At the DFT-HSE06 level, ordered In0.1Ga0.1Al0.8As0.8Sb0.2 (space group No. 5) (remark: doubtful: it includes the strain energy of another functional's geometry) shows a GaAl4As4Sb–InAl4As4Sb mixing energy (Imm2 endmembers as reference) of 0.698 meV/atom.